Computed values

Within r2SCAN+rVV10, BaAuP [P63/mmc] is found to have a net moment of 0.00 μB per atom.
Ti2Ta5Ga3C4 [Pmma] was studied in PBEsol, where its net moment equals 0.00 μB per atom.